DFT results

When Ca3CdF4Cl4 (Pm) is calculated with r2SCAN+D3(BJ), the mean interatomic distance between cadmium and its 7 nearest neighbouring atoms is 2.504 Å and the mean interatomic distance between calcium and its 7 nearest neighbouring atoms is 2.512 Å.